| crystal | case | functional | remark | result |
|---|---|---|---|---|
| P-3m1 Nd2O3(01-11) on Pca21 ZrO2(100) | - | r2SCAN+rVV10 with HSE06 band edges | 4f levels left out | valence-band offset (Nd$_2$O$_3$ minus ZrO$_2$) 1.04 eV; conduction-band offset (Nd$_2$O$_3$ minus ZrO$_2$) 0.81 eV |
| zinc substitution for gallium at the NiAl(001)/GaAs(001) interface | 1.56×10¹⁴ atoms/cm² | HSE06 | a nearly equal site gives another shift; a lone dopant may differ; an idealized interface; the same calculation in r2SCAN failed its lab check on Si and Ge | n-type SBH 0.78 eV; p-type Schottky barrier height 0.57 eV |
| VB$_2$/ZnS(110) contact | - | r²SCAN | - | γ$_{int}$ 1.25 J m⁻² |
| Fe3Si on 6H-SiC(0001) | - | r2SCAN with HSE06 band edges | this method failed its lab check | n-type SBH 0.88 eV; p-type SBH 2.03 eV |
| HfO$_2$(10-1) [P2$_1$/c] on ZnTe(110) [F-43m] | - | r2SCAN+rVV10 with HSE06 band edges | - | valence-band offset (HfO$_2$ minus ZnTe) -2.87 eV; conduction-band offset (HfO$_2$ minus ZnTe) 0.76 eV |
| NiAl(110) on ZrO$_2$(110) (polar orthorhombic hafnia structure) | - | r2SCAN+rVV10 with HSE06 band edges | - | n-type SBH 1.73 eV |
| Pd(111) on WSi$_2$(110) (molybdenum disilicide structure) | - | r2SCAN+rVV10 | this method failed its lab check | ideal work of separation (W$_{sep}$) 4.67 J m⁻²; min(W$_{sep}$, 2γ_metal) 3.78 J m⁻²; Young contact angle θ$_Y$ 0 deg |
| TiAl(001) [P4/mmm] with an YOF(0001) [R-3m] overlayer | - | r2SCAN+rVV10 | this method missed its lab check | clamped-ion relative permittivity of the film in the thickness direction 3.11 |
| junction between CdS$_{0.5}$Se$_{0.5}$ and Hg$_{0.3125}$Cd$_{0.6875}$S$_{0.625}$Se$_{0.375}$, coherently strained to (001)-oriented GaSb | - | HSE06 + spin-orbit coupling | - | conduction-band offset (Hg$_{0.3125}$Cd$_{0.6875}$S$_{0.625}$Se$_{0.375}$ minus CdS$_{0.5}$Se$_{0.5}$) -0.385 eV; valence-band offset (CdS$_{0.5}$Se$_{0.5}$ minus Hg$_{0.3125}$Cd$_{0.6875}$S$_{0.625}$Se$_{0.375}$) -0.138 eV; computed energy gap of CdS$_{0.5}$Se$_{0.5}$ 1.612 eV; computed energy gap of Hg$_{0.3125}$Cd$_{0.6875}$S$_{0.625}$Se$_{0.375}$ 1.089 eV |
| ZrTe$_5$(010) [Cmcm] with a HoRh(110) [Pm-3m] overlayer | - | r2SCAN+rVV10 | - | separation work 1.45 J m⁻²; shortest interatomic distance across the interface 2.52 Å; CPD -0.79 eV |
| junction between GaAs$_{0.8125}$P$_{0.1875}$ and MgS, coherently strained to (110)-oriented Ge | - | HSE06 + spin-orbit coupling | - | valence-band offset (GaAs$_{0.8125}$P$_{0.1875}$ minus MgS) 2.620 eV; computed energy gap of GaAs$_{0.8125}$P$_{0.1875}$ 1.440 eV; computed energy gap of MgS 4.534 eV |
| Co(0001) on Sr-terminated SrHfO$_3$(010) (orthorhombic perovskite structure) | - | r2SCAN+rVV10 | - | interface distance d$_{int}$ 2.49 Å |